Calculated properties

| Compound | Method | Remark | Reciprocal of the frozen-ion interface capacitance per unit area [m²/F] | ΔEOT in the optical (ion-clamped) limit [Å] |
|---|---|---|---|---|
| LaOCl (001) deposited on Pd (100) | r2SCAN+rVV10 | an idealized interface; this method failed its lab check | -1.4 | -0.5 |
| Pnma YScO3(100) on Fm-3m Pt(110) | r2SCAN+rVV10 | an idealized interface; this method failed its lab check | 0.4 | 0.1 |
| hexagonal BN (0001) deposited on WC (112̄0) | r2SCAN+rVV10 | an idealized interface; this method failed its lab check | -2.9 | -1.0 |
| orthorhombic SrZrO₃ (001) deposited on Ta (110) | r2SCAN+rVV10 | an idealized interface; this method failed its lab check | -2.6 | -0.9 |
| LaOF (001) deposited on Mo₂N (001) | r2SCAN+rVV10 | an idealized interface; this method failed its lab check | -1.6 | -0.6 |
| SrF₂ (110) deposited on Ti (101̄1) | r2SCAN+rVV10 | an idealized interface; this method failed its lab check | -1.2 | -0.4 |
| MgF₂ (100) deposited on Ti (101̄0) | r2SCAN+rVV10 | an idealized interface; this method failed its lab check | 0.1 | 0.0 |
| LaOF (001) deposited on MoN (101̄0) | r2SCAN+rVV10 | an idealized interface; this method failed its lab check | 1.1 | 0.4 |